Formula; Method; Remark; Work of separation [J/m²]
hexagonal GaN(0001)B with a Ni(111) overlayer, coincidence cell 2; r2SCAN+rVV10; this method failed a lab check: work of separation; 2.92